a-InGaZnO4 (cooling rate 3 K/ps), O atom (bonded to 2 In and 2 Zn; 3.82 Å from the defect) at interstitial H (charge -1; as H on metal; nearest metals Zn at 1.5 Å, Ga at 2.5 Å, Ga at 2.7 Å, In at 2.9 Å and Ga at 3.0 Å)
functional: DFT-r2SCAN
remark: not checked against measurements; a learned potential made the glass; usually not the lowest form at this charge; includes a lasting rearrangement of the glass; without the cell's charged background, about 0.2 eV higher per unit of positive charge; with the core hole its sign may differ
initial-state O 1s core-level binding energy shift relative to the O average in the defect-free film: 0.02 eV
change in the atom's initial-state O 1s binding energy on introducing the defect: 0.21 eV

amorphous oxide with a metal composition of In:Ga:Zn = 4:2:3, O atom (bonded to 2 In and 2 Zn; 3.30 Å from the defect) at an O vacancy (charge +2; the missing O was bonded to 2 In and 2 Zn; nearest metals Zn at 2.3 Å, In at 2.5 Å, Zn at 2.6 Å, In at 3.1 Å and In at 3.3 Å)
functional: DFT-r2SCAN
remark: not checked against measurements; a learned potential made the glass; without the cell's charged background, about 0.2 eV higher per unit of positive charge; with the core hole its sign may differ
initial-state O 1s core-level binding energy shift relative to the O average in the defect-free film: 0.19 eV
change in the atom's initial-state O 1s binding energy on introducing the defect: 0.25 eV

amorphous In-Ga-Zn oxide (In:Ga:Zn = 4:1:1), O atom (bonded to 2 In, 1 Ga and 1 Zn; 2.78 Å from the defect) at an O vacancy holding one H (charge -1; as H on metal; the missing O was bonded to 2 In and 2 Ga; nearest metals Ga at 1.8 Å, Ga at 2.2 Å, In at 2.3 Å, In at 2.3 Å and Ga at 3.4 Å)
functional: DFT-r2SCAN
remark: not checked against measurements; a learned potential made the glass; the structure isn't a minimum in HSE06; it may ionize in a larger cell; metals trap two of the electrons, and in HSE06 such forms are almost never as stable as charge +1; without the cell's charged background, about 0.2 eV higher per unit of positive charge; with the core hole its sign may differ
initial-state O 1s core-level binding energy shift relative to the O average in the defect-free film: 0.21 eV
change in the atom's initial-state O 1s binding energy on introducing the defect: 0.04 eV

amorphous oxide with a metal composition of In:Ga:Zn = 2:1:3, O atom (of a hydroxyl; neighbours Zn at 2.03 Å (which has 3 O), Zn at 2.08 Å (5 O), Zn at 2.09 Å (4 O), Zn at 2.20 Å (5 O); H at 1.059 Å; 1.06 Å from the defect) at interstitial H (charge -1; as a hydroxyl; nearest metals Zn at 2.3 Å, Zn at 2.4 Å, Zn at 2.5 Å, In at 2.5 Å and Zn at 2.7 Å)
functional: DFT-r2SCAN
remark: not checked against measurements; a learned potential made the glass; it may ionize in a larger cell; metals trap two of the electrons, and in HSE06 such forms are almost never as stable as charge +1; includes a lasting rearrangement of the glass; without the cell's charged background, about 0.2 eV higher per unit of positive charge; with the core hole its sign may differ
initial-state O 1s core-level binding energy shift relative to the O average in the defect-free film: -0.32 eV
change in the atom's initial-state O 1s binding energy on introducing the defect: 0.41 eV